[LAK on r2SCAN geometries] amorphous InGaZnO₄ with a low mass density of 5.24 g cm⁻³, metal atom (of those within 4 Å) whose 1s level changes most at interstitial H (charge +1) (remark: such values missed their lab check; a learned potential made the glass; some sites include a lasting rearrangement of the glass): mean absolute ⁶⁷Zn quadrupolar coupling constant C_Q over 14 sites where that atom is Zn = 33.0 MHz, ⁶⁷Zn NMR quadrupolar coupling magnitude abs(C_Q), lowest of 14 Zn sites = 13.3 MHz, 14-site maximum of the magnitude of C_Q = eQV_zz/h for Zn-67 where the atom in question is Zn = 51.8 MHz, 1σ width of the distribution of zinc-67 quadrupolar coupling (C_Q) magnitudes over 14 Zn sites = 12.0 MHz, size of the quadrupole coupling C_Q of ⁶⁷Zn (mean over the 4 sites where it's bonded to 3 O) = 49.3 MHz, size of the quadrupole coupling C_Q of ⁶⁷Zn (mean over the 10 sites where it's bonded to 4 O) = 26.4 MHz